Simulation summary

orthorhombic TiSi2 (space group Cmcm), one S atom captured by the Ti monovacancy, S coordinated by 8 Si, vacancy formation energy included, S referenced to S2 gas and removed Ti to elemental Ti
functional: r2SCAN+rVV10 on rescaled r2SCAN geometries
remark: not checked against measurements
solution energy E_sol excluding zero-point energy: 4.03 eV
dissolution energy with r2SCAN zero-point correction: 4.05 eV

NbN (space group P-6m2), Sc on Nb's site, rich limits set by the pure elements or spontaneous vacancies, ignoring other compounds
functional: RPBE on r2SCAN geometries
remark: not checked against measurements
heat of solution of bulk scandium at the Nb-rich limit: -0.10 eV
heat of solution of bulk scandium at the N-rich limit: -2.01 eV